First-principles data

orthorhombic Y₄O₄Se₃ (No. 38) was studied in r²SCAN, where its conduction-band effective mass along a equals 0.080 m_0, its conduction-band effective mass along b equals 1.9 m_0 and its electron mass parallel to the c-axis equals 6.3 m_0.
monoclinic AgScTe₂ (No. 10) was studied in r²SCAN+rVV10, where its electron effective mass along a direction 10° from [101] equals 0.38 m_0, its electron effective mass along a direction 11° from [101̄] equals 0.76 m_0 and its conduction-band effective mass along b equals 0.95 m_0.
Na2Ag2HgCl6 (C2/m) was studied in r²SCAN+rVV10, where its electron effective mass along a direction 6° from [101] equals 0.46 m_0, its electron effective mass along a direction 7° from [101̄] equals 0.58 m_0 and its conduction-band effective mass along b equals 0.59 m_0.
Within r²SCAN+rVV10, rhombohedral Cs₂B₁₂Br₁₂ (No. 148) is found to have a mn* parallel to the (001) plane of 0.74 m_0 and an electron mass parallel to the c-axis of 1.2 m_0.
Within r²SCAN+U, triclinic Mg₂MnNbO₆ (No. 1) is found to have an electron effective mass along a direction 5° from [101] of 6.0 m_0 and an electron effective mass along a direction 7° from [101̄] of 8.4 m_0.
Within r²SCAN+rVV10, rhombohedral SrPuBr₆ (No. 148) is found to have a mn* parallel to the (001) plane of 25 m_0 and an electron mass parallel to the c-axis of 8.2 m_0.
triclinic AgPd₂AuF₈ (No. 2) was studied in r²SCAN+rVV10, where its electron effective mass along a direction 8° from [101̄] equals 12 m_0 and its electron effective mass along a direction 30° from [101] equals 16 m_0.
Within r²SCAN+rVV10, C16H8S4Se4 (P-1) is found to have an electron effective mass along a direction 16° from [11̄1̄] of 1.4 m_0, an electron effective mass along a direction 19° from [111] of 2.5 m_0 and an electron effective mass along a direction 16° from [011̄] of 6.3 m_0.